Formula	Symmetry	Case	Theory	Remark	Result
MgZnO₂(112̄0)	R3m	t_film = 6.5 Å	DFT-PBEsol	-	CBM depth below vacuum 3.6 eV
half-Heusler ScNiSb	F-43m	neutral Sb vacancy, 48-atom cell	DFT-PBEsol	doubtful	total spin magnetic moment of the cell 0.325 μB; max. atomic spin moment ms 0.015 μB
CsZnBr₃	P6₃/mmc	-	DFT-PBEsol	-	direction-averaged optical dielectric constant 3.650; long-wavelength index of refraction (isotropic average) 1.910; birefringence n∥ − n⊥ relative to the optic axis 0.068
Cu₃BiSe₂O₈Cl	Pmmn	neutral Cu_{Se}, periodic cell with 30 atoms	HSEsol	doubtful: the moment doesn't fit the electron count, so bands are partly filled on this k-mesh	theoretical widest gap in the density of states around EF 0.993 eV; theoretical ε(lowest unoccupied) − ε(highest occupied) 0.000 eV; total spin magnetic moment of the cell 4 μB; max. atomic spin moment ms 0.722 μB